crystal	system	method	remark	electron affinity χ [eV]
Ga4SeS3	ultrathin sheet, ΔL/L0 = +1.6% along the in-plane direction orthogonal to a shortest lattice vector, other dimensions clamped	HSE06@PBE	doubtful	3.7
GaAlTe2	ultrathin sheet, biaxial in-plane strain ε = -0.8%	PBEsol	doubtful	3.7
InTe	ultrathin sheet, biaxial in-plane strain ε = -2%	LDA	-	3.9
WAsBr	sheet	rev-vdW-DF2	doubtful	5.0
AsI3	ultrathin sheet, biaxial in-plane strain ε = +2%	PBE+D3(BJ)	-	4.0
HfTiS4	ultrathin sheet	r²SCAN	-	5.7
HfSnS4	ultrathin sheet, constrained to the TiSnS4 lattice	PBE	-	6.2
BiAsSe2Te	ultrathin sheet	HSE03	doubtful	4.9
CdCl2	ultrathin sheet, biaxial in-plane strain ε = +1.6%	LDA	-	4.1
B2PN	sheet, +3% biaxial strain in its plane	HSE03	-	3.0
InGaSSe	sheet, +1% uniaxial strain along a shortest lattice vector	HSE03	doubtful	4.4
WSSe	sheet	PBEsol	doubtful	4.0
Hf2ZrS6	ultrathin sheet, biaxial in-plane strain ε = +0.75%	PBE	-	5.1
SbInSe2Te	sheet	r²SCAN	doubtful	4.9
Ge2SSe	sheet	LDA	doubtful	3.6
MgP2SnS6	ultrathin sheet, biaxial in-plane strain ε = +1.6%	HSE06@PBE	-	3.6
Ge2MoCrTe6	sheet, +2% uniaxial strain in its plane, at right angles to a shortest lattice vector, other dimensions held	PBE	-	4.8
GeBi2S2Te2	sheet, +1.6% uniaxial strain in its plane, at right angles to a shortest lattice vector	r²SCAN	doubtful	4.8
BiSb3Se6	ultrathin sheet	LDA	doubtful: the cells may differ in a second way, such as a distortion that only some of them made, so their differences needn't come from the stated change	4.0
LiBiCl4	ultrathin sheet	HSEsol	-	4.4
BiI3	ultrathin sheet	PBE	-	4.0
InGaSe2	ultrathin sheet, in-plane uniaxial ε = +0.8%, ⊥ shortest lattice translation	SCAN	doubtful	4.4
GaTe	ultrathin sheet	PBEsol	-	3.6
GeCrTe3	ultrathin sheet, biaxial in-plane strain ε = +1.6%	LDA	-	4.9
Ga6Te3Se2S	ultrathin sheet, biaxial in-plane strain ε = +1%	HSE06@PBE	doubtful	3.9
BiSbSTe2	ultrathin sheet	HSE03	doubtful	4.8
ScSnSbS4	ultrathin sheet	r²SCAN	doubtful	4.2
TiHf2S4Se2	ultrathin sheet	r²SCAN	-	5.5
TiBr3	ultrathin sheet, -0.75% uniaxial strain along the shortest lattice vector	r²SCAN	-	5.0
Ti2Se3S	ultrathin sheet, biaxial in-plane strain ε = +1.5%	HSE06	-	5.4
CdBi2Te4	sheet, on the lattice of MnBi2Te4	r²SCAN	-	4.3
Sn3Se4S2	ultrathin sheet, in-plane uniaxial ε = -1%, ⊥ shortest lattice translation	r²SCAN	-	5.2